Computed values

crystal, space group, case, functional, "closest hydrogen–bismuth distance, charge state +1 [Å]", displacement of H from the lattice site in charge state +1 [Å], "closest hydrogen–bismuth distance, charge state -3 [Å]", displacement of H from the lattice site in charge state -3 [Å]
Bi3SbTe6, R-3m, "substitutional H impurity at the Te site (H_Te), ordered alloy, Wyckoff position 6c coordinated by 3 Bi atoms at 3.07 Å on average", r²SCAN+rVV10, 1.93, 1.19, 1.85, 1.52